Calculated properties

Compound	System	Method	Remark	Transition-state energy for polarization switching, relative to the initial polar state [meV per formula unit]	P_s along c (ΔP/2) [μC/cm²]	out-of-plane component of the spontaneous polarization (P_s) [μC/cm²]
noncentrosymmetric orthorhombic Pca2₁ polymorph of Hf0.5Zr0.5O2	(111) film at +3% biaxial strain, one quasi-random Hf16Zr16O64 cell, uniform polarization reversal with oxygen crossing the cation planes, through Pbcm	r2SCAN+rVV10	not checked against measurements	175.8	74.4	41.9